compound; theory; shortest Zr-Zr bond length at the adsorbate/surface interface [Å]; minimum adsorbate–surface Zr–Al distance [Å]; minimum adsorbate–surface Cl–Al distance [Å]; longest Zr–Cl bond in the adsorbed species [Å]
ZrCl4 at Al-terminated ZrAl3(110) (D0₂₃ phase); rev-vdW-DF2; 3.03; 3.13; 2.40; 2.54